DFT results

formula	case	method	remark	transition level above valence band of monoclinic ZrO2 (+1/0) [eV]
O vacancy near the monoclinic-ZrO2(001)/amorphous-SiO2 interface	layer: amorphous SiO2, distance from interface 2: 0.6 Å, bonded atoms: 1 Si + 1 Zr	r2SCAN	one site in one model; a metastable level in HSE06; the same calculation in HSE06 missed its lab check	2.55